{"formula": "amorphous InGaZnO4", "case": "In atom (bonded to 6 O; to 5 O without the defect; 3.78 Å from the defect) at interstitial H (charge -1; as a hydroxyl; nearest metals In at 2.6 Å, Zn at 2.6 Å, Ga at 2.7 Å, Ga at 2.8 Å and In at 3.0 Å)", "xc": "r2SCAN", "remark": "not checked against measurements; a learned potential made the glass; metals trap two of the electrons, and in HSE06 such forms are almost never as stable as charge +1; includes a lasting rearrangement of the glass; without the cell's charged background, about 0.2 eV higher per unit of positive charge; with the core hole its sign may differ", "initial-state In 1s binding-energy shift (relative to its element's mean in the defect-free film) [eV]": -0.04, "initial-state In 1s binding-energy shift (relative to the same atom without the defect) [eV]": -0.12}